Calculated properties

RPBE//r2SCAN+rVV10 gives HBr/Cu2O(111) (9.7 molecules nm⁻² adsorbed on the clean surface) (in-plane supercell area: 1.24 nm2) (remark: a rebuilt layer, which a real surface needn't reach) an E_vac(modified) − E_vac(unmodified), each relative to the potential deep in the slab of 0.25 eV.